Within HSE06 hybrid DFT, Zr substituting for Ta in Ta2MoMn [P4/mmm] (1 in 16) is found to have a DOS within ~0.4 eV of E_F of 0.565 states/eV per atom.